{"formula": "ordered RuSe₀.₅S₁.₅", "sg": "P2₁", "xc": "r2SCAN+rVV10", "volume [Å³/atom]": 15}
{"formula": "FeCo₈", "sg": "I4/mmm", "case": "dilute limit of Cd doping", "xc": "r²SCAN", "solution energy of Cd relative to its pure element [eV]": 1.15, "dissolution energy of cadmium at saturation [eV]": 1.15, "ΔV per Cd atom [Å3]": 7.1}
{"formula": "YTi₄N₅", "sg": "Immm", "case": "(105) facet", "xc": "r²SCAN", "surface energy σ [J/m2]": 1.1}
{"formula": "YZrGe", "sg": "I4/mmm", "xc": "r²SCAN", "enthalpy of formation [eV/atom]": -0.8}